Simulation summary

When A15 Cr3Rh (+1% (001) biaxial strain) is calculated with HSE06, the calculated electronic band gap is 0.00 eV. Experiment gives unstrained Cr3Rh (A15, Pm-3n) a band gap of 0 eV (a metal, no gap). We ran r2SCAN on Hf2Sn [I4/mmm] and found that its calculated electronic band gap is 0.00 eV. When VCrB2 [Cm] is calculated with PBEsol, the calculated electronic band gap is 0.00 eV. When Ta2WFe [P4/mmm] (spins alternating (110) planes) is calculated with HSE06, the calculated electronic band gap is 0.00 eV. When BaTa4S6 [P4/mmm] is calculated with HSE06, the calculated electronic band gap is 0.00 eV. We ran HSE12s on FeRuPt4Ni4 [P4mm] and found that its calculated electronic band gap is 0.00 eV. We ran HSE12 on PdCu2Al3 [P4/mmm] ((001) plane strained biaxially by +1.6%, remaining dimensions unchanged) and found that its calculated electronic band gap is 0.00 eV. We ran LDA on rutile SnO2 [P42/mnm] (+1.6% uniaxial strain along [110]) and found that its calculated electronic band gap is 0.74 eV. As measured, unstrained SnO2 (tetragonal, P42/mnm) has a band gap of 3.6 eV. We ran r²SCAN+rVV10 on ZrTiSe4 [P2/m] ((001) plane strained biaxially by -3%, remaining dimensions unchanged) and found that its calculated electronic band gap is 0.00 eV. We ran r2SCAN on CoNi2Zn [P4mm] and found that its calculated electronic band gap is 0.00 eV. We ran MS2 on Fe2Pt7 [P-31m] (under uniaxial strain of +1.5% in the [0001] direction, other dimensions fixed) and found that its calculated electronic band gap is 0.00 eV. When Mo4Cu3 [Fmmm] is calculated with HISS (remark: doubtful: it relaxed to a cell whose proportions differ from the given one's by over 8%), the calculated electronic band gap is 0.00 eV. When MgZn3S2Se2 [R3m] is calculated with M08-HX, the calculated electronic band gap is 5.02 eV. We ran HSE06 on TaWCo3Al3 [Pmm2] and found that its calculated electronic band gap is 0.00 eV. When W2N [P-31m] is calculated with r²SCAN+rVV10, the calculated electronic band gap is 0.00 eV. When Cd5HgS3TeSe2 [Cm] (-2.4% (001) biaxial strain) is calculated with HSE06, the calculated electronic band gap is 0.99 eV. When GaAl3As2P2 [Pm] ([010] axis strained uniaxially by -3%) is calculated with r2SCAN, the calculated electronic band gap is 1.48 eV. We ran rMS-RPBEl on MgTi3Cu4 [R-3m] and found that its calculated electronic band gap is 0.00 eV. We ran PBEsol+SOC on BaSe [P63/mmc] and found that its calculated electronic band gap is 1.53 eV. As measured, BaSe (phase not stated) has a band gap of 3.42 eV (2 K, indirect, X-Γ). We ran r2SCAN on TiZr2CrN4 [R3m] and found that its calculated electronic band gap is 0.00 eV. When BaCa3Ge4O12 [Pm] (-2.4% (100) biaxial strain) is calculated with HSE06, the calculated electronic band gap is 3.31 eV. When TiVPt2Se8 [P2/m] (using the ZrVPt2Se8 cell parameters) is calculated with HSE06, the calculated electronic band gap is 0.00 eV. We ran HSE06 on CrTi2HfC2N2 [Cm] (ordering with Cm symmetry, 29% of pairs unlike) and found that its calculated electronic band gap is 0.00 eV. When Au2Cu2SnBi [Fmm2] is calculated with v2-sregTM, the calculated electronic band gap is 0.00 eV. We ran r2SCAN on NbW5Mo [Fmm2] (-1% (010) biaxial strain) and found that its calculated electronic band gap is 0.00 eV. We ran rVV10 on Ti2SnS4Te2 [Cm] and found that its calculated electronic band gap is 0.00 eV. We ran r²SCAN+rVV10 on Ba3Mn2FeO9 [P3m1] and found that its calculated electronic band gap is 0.00 eV. We ran BLYP on Sn2MgO3 [Pmn2_1] and found that its calculated electronic band gap is 1.49 eV. We ran evGW0@PBEsol on Al2Se3 [Pna21] and found that its calculated electronic band gap is 1.85 eV. As measured, Al2Se3 (wurtzite, P63mc) has a band gap of 3.1 eV (298 K). When V2Ta3Si4 [P2_1/c] is calculated with PBEsol, the calculated electronic band gap is 0.00 eV. We ran DD-r²SCANH on Cs3KAg2As2 [Pm] and found that its calculated electronic band gap is 1.99 eV. We ran HISS on NiAgPd2In2 [P3m1] and found that its calculated electronic band gap is 0.00 eV.